We ran optB88-vdW//r²SCAN+rVV10 on the reaction Si-H* + Hf(NEtMe)4 → Si-NEtMe* + HfH(NEtMe)3 (Hf(NEtMe)4 = tetrakis(ethylmethylamido)hafnium) on hydrogen-terminated silicon (110) surface with one H atom on each topmost Si (1.25 nm² cell) (remark: not checked against measurements) and found that its ΔE, separated reactants → separated products is 0.61 eV.
When the reaction Ru(tmm)(CO)3 → C7H5O3Ru* + H* (by C-H scission; Ru(tmm)(CO)3 = tricarbonyl(trimethylenemethane)ruthenium) at a full inhibitor layer of (dimethylamino)dimethyl(octyl)silane (bound by SiMe2(nOct)(NMe2) → SiC12H28N* + ½ H2; 1.9 per nm²), less one molecule per cell, on clean ruthenium (0001) surface (1.57 nm² cell) is calculated with optB88-vdW//r²SCAN+rVV10 (remark: not checked against measurements; the reference layer relaxed to a lower form), the E(adsorbed products) − E(separated reactants) is -1.07 eV.
When the reaction InCp → C5H4In* + H* (by C-H scission; InCp = (cyclopentadienyl)indium) at a full inhibitor layer of (dimethylamino)trimethylsilane (bound by SiMe3(NMe2) → SiC5H14N* + ½ H2; 2.0 per nm²) on clean molybdenum (110) surface (1.54 nm² cell) is calculated with r²SCAN+rVV10 (remark: not checked against measurements; the inhibitors move aside, over an unknown barrier), the E(adsorbed products) − E(separated reactants) is -2.02 eV.
We ran HSE06-D3(BJ)//r²SCAN+rVV10 on the reaction N-H* + Hf(NEtMe)4 → N-Hf(NEtMe)3* + HNEtMe (Hf(NEtMe)4 = tetrakis(ethylmethylamido)hafnium) on NH$_{2}$-functionalized α-cristobalite SiO$_{2}$(101) (4.9 groups nm⁻²) (1.63 nm² cell) (remark: not checked against measurements; the slab has a lower form; the surface is metastable, as it has a lower form) and found that its E(adsorbed products) − E(separated reactants) is -1.25 eV, its ΔE, separated reactants → separated products is -0.86 eV and its product desorption energy is 0.39 eV.
When the reaction Ru(tmm)(CO)3 → Ru(tmm)(CO)2* + CO* (Ru(tmm)(CO)3 = tricarbonyl(trimethylenemethane)ruthenium) at a full inhibitor layer of butanoic acid (bound by nPrCOOH → C4H7O2* + ½ H2; 5.6 per nm²), less one molecule per cell, on bare TiN(100) (1.78 nm² cell) is calculated with r²SCAN+rVV10 (remark: not checked against measurements; its electronic state is in doubt), the E(adsorbed products) − E(separated reactants) is 0.57 eV.
When the reaction O-H* + HfCp(NMe2)3 → O-Hf(C5H5)(NMe2)2* + HNMe2 (HfCp(NMe2)3 = (cyclopentadienyl)tris(dimethylamido)hafnium) on SiC (4H polytype, (0001) surface, one OH bound to each top Si) (0.98 nm² cell) is calculated with ωB97M-V//r²SCAN+rVV10 (remark: not checked against measurements; on the hexagonally stacked one of this polytype's two terraces), the ΔE, separated reactants → separated products is -0.97 eV and the annealed-surface reaction energy, separated reactants to separated products is -1.15 eV.
We ran optB88-vdW//r²SCAN+rVV10 on the reaction Ru(C6H6)(chd·H)* + H2 → RuH(C6H6)* + chd·H2 on amorphous MoO3 with 4.1 OH per nm² (a model of molybdenum's native oxide), carrying the product of O-H* + Ru(C6H6)(chd) → O-Ru(C6H6)(chd·H)* (1.46 nm² cell) (remark: not checked against measurements; one patch of a glass that a learned potential made; the precursor's own reaction is doubtful) and found that its E(adsorbed products) − E(separated reactants) is 1.16 eV, its ΔE, separated reactants → separated products is 2.03 eV, its annealed-surface reaction energy, separated reactants to separated products is 1.65 eV and its product desorption energy is 0.87 eV.
We ran r²SCAN+rVV10 on the reaction O-H* + RuO4 → O-RuO3(OH)* on amorphous Al$_{2}$O$_{3}$ surface bearing 7.2 OH groups per nm² (1.11 nm² cell) (remark: not checked against measurements; one patch of a glass that a learned potential made; the slab has a lower form) and found that its E(adsorbed products) − E(separated reactants) is -0.37 eV.
When the reaction O-H* + Hf(OtBu)4 → O-Hf(OtBu)3* + tBuOH (Hf(OtBu)4 = tetrakis(tert-butoxo)hafnium) on amorphous Si$_{2}$N$_{2}$O surface model with NH$_{2}$, OH and NH groups at respective areal densities of 1.7, 3.4 and 3.4 nm⁻² (1.18 nm² cell) is calculated with rev-vdW-DF2//r²SCAN+rVV10 (remark: not checked against measurements; its edge-sharing tetrahedra may be unusually reactive; one patch of a glass that a learned potential made; the slab has a lower form), the E(adsorbed products) − E(separated reactants) is -0.94 eV, the ΔE, separated reactants → separated products is -0.81 eV, the annealed-surface reaction energy, separated reactants to separated products is -0.90 eV and the product desorption energy is 0.13 eV.
When the reaction [C4H9O3P]H* + HfCl4 → [C4H9O3P]HfCl3* + HCl at a full inhibitor layer of butylphosphonic acid (bound by BuPO3H2 + OH* → PC4H10O3* + H2O; 1.4 per nm²) on amorphous WO3 with 4.1 OH per nm² (a model of tungsten's native oxide) (1.46 nm² cell) is calculated with optB88-vdW//r²SCAN+rVV10 (remark: not checked against measurements; one patch of a glass that a learned potential made), the ΔE, separated reactants → separated products is -0.84 eV.
We ran ωB97M-V//r²SCAN+rVV10 on the reaction Mo(cht)(CO)2* + H2 → MoH(CO)2(cht·H)* on amorphous HfO2 with 6.7 OH per nm², carrying the product of Mo(cht)(CO)3 → Mo(cht)(CO)2* + CO (1.19 nm² cell) (remark: not checked against measurements; one patch of a glass that a learned potential made; the precursor's own reaction is doubtful; the reference surface relaxed to a lower form; the surface rearranged as it relaxed) and found that its E(adsorbed products) − E(separated reactants), with the surface annealed is 0.23 eV.
We ran ωB97M-V//r²SCAN+rVV10 on the reaction O-H* + Ru(EtCp)(dmpd) → O-Ru(dmpd)* + EtCpH (Ru(EtCp)(dmpd) = (2,4-dimethylpentadienyl)(ethylcyclopentadienyl)ruthenium) on hydroxylated monoclinic ZrO2(-111), with 4.5 bridging OH per nm² (1.33 nm² cell) (remark: not checked against measurements) and found that its E(adsorbed products) − E(separated reactants) is 0.45 eV, its ΔE, separated reactants → separated products is 1.95 eV and its product desorption energy is 1.51 eV.
We ran ωB97M-V//r²SCAN+rVV10 on the reaction [C6H6N]* + HfCl4 → Cl* + [C6H6N]HfCl3 at a full inhibitor layer of aniline (bound by aniline + OH* → C6H6N* + H2O; 3.3 per nm²), less one molecule per cell, on (0001)-oriented hexagonal La$_{2}$O$_{3}$ with a hydroxyl-terminated surface carrying 10.0 OH sites per nm² (1.20 nm² cell) (remark: not checked against measurements; the slab has a lower form; the surface has many forms, and lower ones may exist) and found that its ΔE, separated reactants → separated products is -0.45 eV.
We ran rev-vdW-DF2//r²SCAN+rVV10 on the reaction Ru(EtCp)(NC4H4) → Ru(NC4H4)* + EtCp* (Ru(EtCp)(NC4H4) = (ethylcyclopentadienyl)(pyrrolyl)ruthenium) on bare cubic TaN(100), distorted (1.54 nm² cell) (remark: not checked against measurements; a structure isn't fully relaxed; its electronic state is in doubt; the ideal slab's distortion is peculiar to this cell) and found that its E(adsorbed products) − E(separated reactants), with the surface annealed is -2.20 eV.
When the reaction Mo(NtBu)2(NMe2)* + H2 → MoH(NtBu)(NHtBu)(NMe2)* on Cu2O(100) with 5.6 bridging OH per nm² (a model of copper's native oxide), carrying the product of O-H* + Mo(NtBu)2(NMe2)2 → O-Mo(NtBu)2(NMe2)* + HNMe2 (1.43 nm² cell) is calculated with HSE06-D3(BJ)//r²SCAN+rVV10 (remark: not checked against measurements), the E(adsorbed products) − E(separated reactants) is 0.32 eV.
When the reaction Hf(NMe2)4 → C8H23HfN4* + H* (by C-H scission; Hf(NMe2)4 = tetrakis(dimethylamido)hafnium) at a full inhibitor layer of aniline (bound by aniline → C6H6N* + H*; 3.6 per nm²), less one molecule per cell, on pristine Si–Co–Si trilayer-terminated CoSi$_{2}$(111) (1.10 nm² cell) is calculated with r²SCAN+rVV10 (remark: not checked against measurements), the E(adsorbed products) − E(separated reactants) is -0.51 eV.
We ran r²SCAN+rVV10 on the reaction Hf(NMe2)4 → Hf(NMe2)3* + NMe2* (Hf(NMe2)4 = tetrakis(dimethylamido)hafnium) at a full inhibitor layer of diethyl disulfide (bound by Et2S2 → 2 C2H5S*; 2.7 per nm²) on clean tungsten (110) surface (1.48 nm² cell) (remark: not checked against measurements; a product has no bond to the surface, and might desorb; includes a rearrangement of the surface; the inhibitors move aside, over an unknown barrier) and found that its E(adsorbed products) − E(separated reactants) is 0.15 eV.
We ran optB88-vdW//r²SCAN+rVV10 on the reaction Ge-H* + HfCp(NMe2)3 → Ge-Hf(C5H5)(NMe2)2* + HNMe2 (HfCp(NMe2)3 = (cyclopentadienyl)tris(dimethylamido)hafnium) on Si0.5Ge0.5(100)-(2×1), with one H on each dimer atom (1.22 nm² cell) (remark: not checked against measurements; one random arrangement of the alloy) and found that its E(adsorbed products) − E(separated reactants) is -1.10 eV, its ΔE, separated reactants → separated products is -0.59 eV and its product desorption energy is 0.51 eV.
We ran optB88-vdW//r²SCAN+rVV10 on the reaction Mo(cht)(CO)2* + H2 → Mo(cht)(CO)(H2)* + CO on β-Si3N4(0001) with 6.0 OH and 6.0 NH per nm², carrying the product of Mo(cht)(CO)3 → Mo(cht)(CO)2* + CO (1.50 nm² cell) (remark: not checked against measurements; the precursor's own reaction is doubtful; the slab has a lower form) and found that its E(adsorbed products) − E(separated reactants) is 1.40 eV, its ΔE, separated reactants → separated products is 1.50 eV and its product desorption energy is 0.10 eV.
We ran HSE06-D3(BJ)//r²SCAN+rVV10 with a ωB97M-V cluster correction on the reaction Ge-H* + MoO2Cl2 → Ge-MoO2Cl* + HCl on Ge(100)-2×1:H, with a single H on every dimer atom (1.28 nm² cell) (remark: not checked against measurements) and found that its E(adsorbed products) − E(separated reactants) is -0.07 eV, its ΔE, separated reactants → separated products is 0.19 eV and its product desorption energy is 0.25 eV.
When the reaction Mo(C6H6)2 → C12H11Mo* + H* (by C-H scission) on native cobalt oxide, modelled as wurtzite CoO(0001) with 5.7 bridging OH/nm² (1.40 nm² cell) is calculated with optB88-vdW//r²SCAN+rVV10 (remark: not checked against measurements; a structure isn't fully relaxed; this method nearly closes the oxide's gap), the E(adsorbed products) − E(separated reactants) is 0.38 eV.
We ran rev-vdW-DF2//r²SCAN+rVV10 on the reaction [C6H5N]H* + Hf(NMe2)4 → [C6H5N]Hf(NMe2)3* + HNMe2 (Hf(NMe2)4 = tetrakis(dimethylamido)hafnium) at a full inhibitor layer of aniline (bound by aniline → C6H6N* + ½ H2; 3.7 per nm²) on clean copper (110) surface (1.08 nm² cell) (remark: not checked against measurements) and found that its E(adsorbed products) − E(separated reactants) is 0.69 eV.
We ran r²SCAN+rVV10 on the reaction O-H* + Hf(MeCp)2Me(OMe) → O-Hf(MeCp)2Me* + MeOH (Hf(MeCp)2Me(OMe) = methoxo(methyl)bis(methylcyclopentadienyl)hafnium) on amorphous InGaZnO$_{4}$ surface bearing 6.9 OH groups per nm² (1.16 nm² cell) (remark: not checked against measurements; one patch of a glass that a learned potential made; the slab has a lower form) and found that its E(adsorbed products) − E(separated reactants) is -1.91 eV, its ΔE, separated reactants → separated products is -0.74 eV and its product desorption energy is 1.17 eV.
When the reaction MoCl5 → MoCl3* + Cl* + Cl* (in which further bonds part too) on OH-terminated wurtzite ZnO(0001) with a bridging hydroxyl density of 5.6 nm⁻² (1.08 nm² cell) is calculated with optB88-vdW//r²SCAN+rVV10 (remark: not checked against measurements; other bonds change too; the polar slab has an unscreened field), the E(adsorbed products) − E(separated reactants), with the surface annealed is -5.52 eV.
When the reaction Hf(NMe2)4 → Hf(NMe2)3* + NMe2* (Hf(NMe2)4 = tetrakis(dimethylamido)hafnium) on TiC(100) (clean surface) (1.21 nm² cell) is calculated with r²SCAN+rVV10 (remark: not checked against measurements), the E(adsorbed products) − E(separated reactants), with the surface annealed is -2.32 eV.
When the reaction Hf(NMe2)4 → Hf(NMe2)3* + NMe2* (Hf(NMe2)4 = tetrakis(dimethylamido)hafnium) at a full inhibitor layer of aniline (bound by aniline → C6H6N* + ½ H2; 3.0 per nm²) on clean rhodium (111) surface (0.99 nm² cell) is calculated with optB88-vdW//r²SCAN+rVV10 (remark: not checked against measurements; its electronic state is in doubt; r2SCAN+rVV10's magnetism here may be an artefact; the inhibitors move aside, over an unknown barrier), the E(adsorbed products) − E(separated reactants) is -0.57 eV.
We ran RPBE//r²SCAN+rVV10 on the reaction C2H5O* → C2H5* + O* at a full inhibitor layer of ethanol (bound by EtOH → C2H5O* + ½ H2; 5.4 per nm²) on clean cobalt (0001) surface (1.47 nm² cell) (remark: r2SCAN+rVV10 missed its lab check on layers' densities and losses; the products may lie far above their lowest places) and found that its ΔE$_{r}$ (products adsorbed on the surface) is 0.68 eV.
When the reaction RuCp2 → C10H9Ru* + H* (by C-H scission; RuCp2 = bis(cyclopentadienyl)ruthenium) on bare WC(0001), ending in W (0.88 nm² cell) is calculated with r²SCAN+rVV10 (remark: not checked against measurements), the E(adsorbed products) − E(separated reactants), with the surface annealed is -3.44 eV.